| Compound | Case | Functional | Remark | Bader charge on S in the ground state [e] |
|---|---|---|---|---|
| hydroxyl-terminated hexagonal La2O3(0001) with a surface OH density of 10.0 nm⁻² | S atom (in SH; bonded to H, and to 2 La of the surface; accepting an H bond from O) of the adsorbed product of the step OH* + H2S → SH* + H2O, adsorbed at an areal density of 0.83/nm² | r2SCAN on r2SCAN+rVV10 geometries | one of several forms of this termination; the surface is metastable, as it has a lower form; the product may have lower forms | -0.59 |